First-principles data

[r2SCAN] In5Ga2P5As2 (R3m, No. 160): electron effective mass = 0.07 m_e
[MGGAC] K2NaSbO4 (I-4): electron effective mass = 0.52 m_e
[AM05] YScAlN3 (P3m1, No. 156) (remark: doubtful: the gap is so narrow that the bands may be inverted): electron effective mass = 0.27 m_e
[GAM] In2Ga4NP4As (P1, No. 1): electron effective mass = 0.07 m_e
[EV93] Cs2MgC2O6 (R-3m, No. 166): electron effective mass = 0.77 m_e
[r2SCAN] ZnTlAs3O6 (R3, No. 146): electron effective mass = 0.74 m_e
[r2SCAN] RbK2Ag3Sb2 (R-3m, No. 166): electron effective mass = 0.28 m_e
[N12] MgCdZn2Se4 (R3m): electron effective mass = 0.11 m_e
[vdW-DF2] ScInZn2Rh2O8 (C2/m, No. 12): electron effective mass = 0.59 m_e
[BEEF-vdW] MoZrSnSe6 (R3, No. 146) (remark: doubtful: the gap is so narrow that the bands may be inverted): electron effective mass = 1.12 m_e
[LAK] Mg6S5Se (C2/m, No. 12) (remark: doubtful): electron effective mass = 0.35 m_e
[PBEsol] ordered BeCdSe0.5S1.5 (Pm, No. 6): electron effective mass = 0.23 m_e